Simulation summary

Calculations on NbW [P4/nmm, No. 129] with r²SCAN yield an a-axis length of 4.550 Å, a lattice constant c of 6.480 Å, a calculated density of 13.70 g/cc, a mean nearest-neighbour (NN) spacing of 2.779 Å and a shortest interatomic distance of 2.765 Å.
With PET-OMAD-S (machine-learned potential), we obtain for KBaSb [P63/mmc] an incompressibility of 23 GPa.
With r²SCAN+D3(BJ), we obtain for vanadyl difluoride [Imm2, No. 44] a volume of 11.7 Å³/atom.
With PET-OMAD-S (machine-learned potential), we obtain for BZO(10$\bar{1}$0) surface [R$\bar{3}$c, No. 167] (5.1 Å film) an E$_{surf}$ of 1.23 J/m².
Calculations on substitutional Pd on the W site in tungsten digermanide [I4/mmm, No. 139] (1 in 9) with MACE-MPA-0 (machine-learned potential) yield a substitution energy E$_{sub}$ of 0.13 eV.
Calculations on Ca$_{2}$Zr$_{3}$O$_{8}$ [C2/m, No. 12] with r²SCAN yield a volume of 14.4 Å³/atom.
With GGA-PBEsol, we obtain for YNi$_{2}$Al$_{2}$(1 0 0) surface [I4/mmm, No. 139] (4.0 Å film) a density of states within about 0.2 eV of the Fermi energy of 0.671 states/eV per atom.
With HSE, we obtain for Cs$_{2}$LiAgBr$_{2}$Cl$_{2}$ [Pmm2, No. 25] an average Cl nearest-neighbor distance of 2.586 Å.
With PET-OMat-S (machine-learned potential), we obtain for substitutional Mo on the Pd site in MoSi2-type Ti$_{2}$Pd (1 in 9) a substitution energy E$_{sub}$ of 1.01 eV.
Calculations on neutral O in an interstitial position in CdZn$_{2}$S$_{2}$Se [Cm, No. 8] (36-atom cell) with r²SCAN+D3(BJ)-ATM yield a calculated largest gap near E$_{F}$ of 1.881 eV and a calculated HOMO-LUMO energy gap ΔE$_{HL}$ of 1.881 eV.
Calculations on substitutional I on the S site (site 4 of 6) in a sheet of Sb$_{3}$AsS$_{6}$ (1 in 18) with HSE (remark: doubtful: it relaxed to a cell whose proportions differ from the given one's by over 8%) yield a substitution energy E$_{sub}$ of 0.65 eV.
Calculations on Hf$_{5}$TaRu$_{6}$(0 0 1) surface [Immm, No. 71] (6.8 Å film) with GGA-PBEsol yield a density of states within about 0.2 eV of the Fermi energy of 0.659 states/eV per atom.
Calculations on MgCdHgTe$_{3}$(0 1 0) surface [Cm, No. 8] (6.9 Å film) with HSE yield an electron affinity (EA) of 3.49 eV.
Calculations on the (10-10) surface of Sc3NiGa3Ge2 [P-62m] (17.2 Å film) with HSE yield a calculated band gap of 0.00 eV.
Calculations on Pb substituting for Co in C15 TiCo2 [Fd-3m] (1 in 16) with PET-OMat-S (machine-learned potential) yield a substitution energy E$_{sub}$ of 2.05 eV.
Calculations on TiGa$_{6}$AlAs$_{8}$ [P1, No. 1] (close pair) with PBEsol+DMFT yield a max. long-lived d moment (PM state) of 0.726 Bohr magnetons and a largest instantaneous d-shell magnetic moment of 1.637 Bohr magnetons.
With SG4, we obtain for HfTaC$_{2}$(1 1 0) surface [P4/nmm, No. 129] (4.5 Å film) (remark: doubtful: it includes the strain energy of another functional's geometry) an E$_{surf}$ of 2.14 J/m².
With GGA-PBEsol, we obtain for anti-K2NiF4-type K$_{4}$OBr$_{2}$(1 0 0) surface (10.2 Å film) an E$_{surf}$ of 0.18 J/m².
Calculations on the (010) surface of MgCdSeTe [Cc] (8.8 Å film) with HSE yield an electron affinity (EA) of 3.49 eV.
Calculations on YTi$_{2}$Co$_{2}$(1 0 0) surface [I4/mmm, No. 139] (12.3 Å film) with LDA yield a density of states within about 0.2 eV of the Fermi energy of 1.034 states/eV per atom.
With LDA, we obtain for a sheet of Bi$_{4}$Sb$_{2}$SeTe$_{8}$ an electron affinity (EA) of 4.73 eV.
With GGA-PBEsol, we obtain for Cs2LiSb [Cmcm] an incompressibility of 13 GPa.
Calculations on a neutral Tl-site vacancy in Cs$_{2}$TlCl$_{5}$ [I4mm, No. 107] (32-atom cell, from the pure elements) with BEEF-vdW (remark: doubtful: it includes the strain energy of another functional's geometry) yield a formation energy E$_{f}$ of 3.75 eV.
With HSE, we obtain for Rh substituting for Co in ZrIrCo4 [F-43m] (1 in 16) a density of states within about 0.4 eV of the Fermi energy of 0.430 states/eV per atom, a degree of spin polarisation around E$_{F}$ of -8.21 %, a net spin magnetic moment per cell of 29.65 Bohr magnetons and a largest atomic spin magnetic moment of 2.120 Bohr magnetons.